DFT results

With r²SCAN-D4/SMD//B3LYP-D4, we obtain for the cleavage of the Si–N bond of the silicon nitride cluster model Si(NH₂)(OH)₂-NH₂ by H₃PO₄ in aqueous solution (3 further explicit waters, etchant at 1 mol/L, associative path) (remark: this method missed its lab check) a Gibbs free energy of the second intermediate (adduct) relative to the separated reactants at 25 °C of -28.3 kJ mol⁻¹ and a G_rel of the 3rd intermediate (adduct, T = 25 °C, zero at isolated reactants) of -77.3 kJ mol⁻¹.